Simulation summary

Calculations on the (11-20) facet of N2TaW [P3m1] (d_slab = 4.6 Å) with GGA-PBE yield a surface energy of 1.29 J/m2.
Calculations on a neutral calcium antisite on the antimony site (Ca_{Sb}) in CaMn2Sb2 [P-3m1] (biaxial ε_∥ = -2.4%, (0001) plane in the ordered lattice's basis, cell size 30 atoms) with DFT-LDA (remark: doubtful) yield a density of states within about 0.4 eV of the Fermi level of 0.621 states/eV per atom and a spin polarisation near the Fermi level of 4.28 %.